Simulation summary

We ran PBE0-D3(BJ)//ωB97X-D3(BJ) on the gas-phase dissociative ionization e⁻ + C2H5F → CH2FCH2⁺ (rearranged) + H + 2 e⁻ (parent molecule: fluoroethane) and found that its thermochemical threshold energy at 0 K is 11.92 eV.